Calculated properties

According to r²SCAN molecular dynamics, the recoil ejection of H2O from the surface of rearranged form of bare monoclinic HfO2(001), then modified (added HCl: 11.4 per nm²) (kick along the outward normal to the group H2O as a whole, which has 1 O-Hf bond to the surface and whose O lies 2.31 Å below the highest atom, 1.06 nm² cell at 0 K, one trajectory after a recoil of 1.796 eV) (remark: may be off, as the trajectory didn't conserve energy well) has a maximum retarding force on the recoiling H₂O fragment of 0.90 eV/Å, a vertical displacement of H₂O at maximum force of 1.29 Å, an angle of departure from the surface normal as the recoiling H₂O comes clear of 9 deg, an E∥ of H₂O as it clears the surface of 0.00 eV, a rovibrational kinetic energy of H₂O as it clears the surface of 0.01 eV and a slab KE as the H₂O fragment clears the surface of 0.42 eV.

At the r²SCAN level, silica [No. 136] (rutile-type structure, in tension along [001], other stresses relaxed) (remark: on a k-mesh that may miss the band edges; past the first instability in r2SCAN) shows a calculated energy gap Eg at tensile strain ε = 32.5% of 3.32 eV.